| Compound | Symmetry | Functional | Result |
|---|---|---|---|
| Ga6Se7 | P2_1/m, No. 11 | r2SCAN | mass per unit volume 5.13 g/cm^3; energy relative to competing phases 185 meV per atom; cohesive energy Ec 3.18 eV per atom |
| Cu3SiSe4(001) slab | I-42m, No. 121 | r2SCAN | γ_surf 0.5 J/m² |
| Ni5Os2 | C2/c, No. 15 | r2SCAN | cell volume per atom 11 Å³/atom |
| Ba2TaNb4O9 | P4/mmm, No. 123 | r2SCAN | calculated Eg 0.0 eV |